First-principles data

Q: What does DFT (r2SCAN) give for NiFe3As4 (space group P2_1/m, #11)?
A: The largest atomic moment is 2.11 μB, the magnetisation is 0.00 T and the size of the spin polarisation at Fermi level is 0.0 %.

Q: What does DFT (r2SCAN) give for CdTl2GeTe4 (space group I-42m, #121)?
A: The computed band gap is 0.70 eV.

Task: estimate the DFT (r2SCAN) result for VTlF6 (space group P4_2/mcm, #132).
Answer: net magnetic moment 0.00 μB per atom

Task: estimate the DFT (PBE) result for Zn2V (space group P6/mmm, #191).
Answer: formation energy 0.04 eV per atom

Q: What does DFT (r2SCAN) give for NiRbCs2O3 (space group Amm2, #38)?
A: The volume is 23.5 Å³ per atom.

Task: estimate the hybrid DFT (HSE06) result for Cs3RbPb4 (space group Pmn21).
Answer: computed least direct gap 1.14 eV

Task: estimate the DFT (r2SCAN) result for Au2Cs2ICl5 (space group Pmm2, #25).
Answer: volume 32.8 Å³ per atom

Task: estimate the DFT (r2SCAN) result for CsAgCl2 (space group P4/mbm).
Answer: density 3.82 g/cm³, energy above competing phases 28 meV/atom and cohesive energy 2.98 eV/atom

Task: estimate the DFT (r2SCAN) result for Bi3Cd4K (space group R-3m, #166) (spin-paired calculation).
Answer: shear modulus 11 GPa and Young's modulus 29 GPa

Q: What does DFT (r2SCAN) give for EuHfIr2Pt4 (space group I4/mmm)?
A: The volume is 16.5 Å³ per atom.

Q: What does rev-vdW-DF2 give for BiNdO2Br2 (space group P4mm, #99)?
A: The density is 7.31 g/cm³ and the energy above competing phases is 5 meV/atom.

Task: estimate the DFT (r2SCAN) result for PdCs2F7 (space group I4/mmm, #139).
Answer: volume 18.7 Å³ per atom

Task: estimate the DFT (PBE) result for Li3Y3Al8 (space group Immm).
Answer: net magnetic moment 0.00 μB per atom

Q: What does DFT (r2SCAN) give for NiNa2O2 (space group Cmc2_1, #36)?
A: The computed least direct gap is 1.84 eV.

Q: What does DFT (r2SCAN) give for SrVMnB6 (space group Imm2) (no spin)?
A: The volume is 9.6 Å³ per atom.

Task: estimate the G0W0 with the Wannier-Mott model (from r²SCAN) result for ZnNH (space group Cc, #9).
Answer: energy of the lowest direct exciton by G0W0 and the Bethe-Salpeter equation 2.41 eV

Q: What does HSEsol give for Al5Ba4Te11I (space group I-4, #82)?
A: The formation energy is -1.17 eV per atom.

Q: What does r²SCAN+rVV10 give for PdCl3 (space group Immm, #71)?
A: The density is 4.10 g/cm³, the energy above competing phases is 38 meV/atom and the cohesive energy is 2.72 eV/atom.

Q: What does HSEsol give for Ba3SiTeS4 (space group Pnma, #62)?
A: The volume is 29.3 Å³ per atom.

Task: estimate the DFT (r2SCAN) result for LuB3C (space group Cmmm, #65).
Answer: volume 10.6 Å³ per atom

Q: What does r²SCAN+U give for Ni4Pr6O13 (space group Amm2, #38) (remark: 4f moments left out)?
A: The largest atomic moment is 1.60 μB, the magnetisation is 0.00 T and the lead of parallel spins over the best other order is -111.4 meV per magnetic atom.

Task: estimate the DFT (r2SCAN) result for Ni4Zr3Sb4 (space group I-42m, #121).
Answer: density 7.47 g/cm³, energy above competing phases -72 meV/atom and cohesive energy 4.90 eV/atom

Q: What does DFT (r2SCAN) give for NaKSi2O5 (space group P2_1, #4)?
A: The formation energy is -2.71 eV per atom.

Q: What does DFT (r2SCAN) give for LuRhPtSnSi (space group P4/nmm)?
A: The volume is 18.3 Å³ per atom.

Q: What does hybrid DFT (HSE06) give for layered perovskite NiK2F4?
A: The narrowing of the HSE06 gap on aligning the spins is 0.99 eV and the HSE06 gap with parallel spins is 5.35 eV.

Q: What does r²SCAN+rVV10 give for Cs2CuFeO4 (space group I-4)?
A: The net magnetic moment is 0.38 μB per atom.

Q: What does DFT (r2SCAN) give for NiBaAs2 (space group Cmcm, #63)?
A: The net magnetic moment is 0.00 μB per atom.

Q: What does DFT (LDA) give for Li2GeO3 (space group C2/c, #15)?
A: The formation energy is -2.28 eV per atom.

Q: What does DFT (r2SCAN) give for Os5WB2 (space group P-6m2, #187)?
A: The net magnetic moment is 0.00 μB per atom.

Task: estimate the DFT (r2SCAN) result for RuAgF7 (space group C2/m, #12).
Answer: formation energy -1.73 eV per atom

Q: What does r²SCAN+rVV10 give for alpha-AlNaO2?
A: The density is 3.65 g/cm³, the energy above competing phases is 5 meV/atom and the cohesive energy is 5.48 eV/atom.
Experimentally, it has a density of 3.61 g/cm³ (α-NaFeO2 type, high-pressure form, synthesised at 110 kbar and 900 C).

Task: estimate the DFT (r2SCAN) result for NaSi (space group P-43n, #218).
Answer: static dielectric constant 13.2